| crystal | space group | system | experimental value | theory | remark | result |
|---|---|---|---|---|---|---|
| orthorhombic Sb₂Se₃ | Pnma | 2D sheet, thickness 1 layer | - | PBE+D3(BJ) | doubtful | CBM effective mass 0.14 m_0 |
| tetragonal RbLiS | P4/nmm | (100) slab, 8.7 Å thick layer | - | PBE | - | ionization potential (IP) 3.43 eV |
| orthorhombic VPtNi | Imm2 | (010) slab, 9.1 Å thick layer | - | RPBE | - | workfunction 4.09 eV |
| HfTiSnSiO8 | I-4m2 | - | - | r2SCAN | - | formation enthalpy -2.79 eV/atom |
| PdAu₂ | - | slab cut parallel to the (001) plane, roughly 12 angstroms thick | - | LDA | - | workfunction 5.68 eV |
| trigonal TaSi₅C₆ | P3m1 | - | - | PET-OMAD-S (machine-learned potential) | - | formation enthalpy -0.14 eV/atom |
| cubic BaF₂ | Fm3̄m | La incorporated on the Ba sublattice (La_{Ba}), on 1 of 8 sublattice sites | - | PBEsol | - | cell length a 6.141 Å; average distance from the dopant site to its 8 nearest neighbors 2.428 Å; volumetric strain based on volume per atom -1.773 % |
| monoclinic ordered InTe₀.₅Se₀.₅ | Cm | - | - | PBE+D3(BJ) | - | atomic volume 32.0 Å3/atom |
| rock salt ZrN | Fm3̄m | (110) slab, 11.4 Å thick layer | ZrN (Fm-3m): work function 3.9 eV | optB88-vdW | - | workfunction 3.14 eV |
| monoclinic TaAsP | P2/m | - | - | SevenNet-l3i5 (machine-learned potential) | - | formation enthalpy -0.54 eV/atom |
| trigonal Au₃AgIn | P3m1 | (112̄0) slab, 9.2 Å thick layer | - | PBE | - | E_surf 0.62 J m-2 |
| C54 TiSi₂ | - | (001) slab, 4.2 Å thick layer | - | LDA | - | mean nearest-neighbour distance 2.455 Å; vertical distance between the film's topmost and bottommost nuclei 2.193 Å; shortest interatomic distance d_min 2.429 Å |
| monoclinic NbS₂Cl₂ | C2/m | 2D sheet, thickness 1 layer | - | rev-vdW-DF2 | - | ionization potential (IP) 5.85 eV |
| hexagonal SnSSe | P6₃mc | P incorporated on the Se sublattice (P_{Se}), ε_biaxial = +0.75%, strain plane (0001) in the ordered-cell basis, doping level 1/8 | - | PBE+D3(BJ) | - | net spin magnetisation per cell 1 Bohr magnetons; highest spin magnetic moment among all atomic sites 0.174 Bohr magnetons |
| triclinic YLuSiGeO₇ | P1 | - | - | PBEsol | - | atomic volume 13.2 Å3/atom |
| L10 NiPt | - | (110) slab, 5.7 Å thick layer | - | vdW-DF-C09 | - | net magnetization 0.52 Bohr magnetons per atom |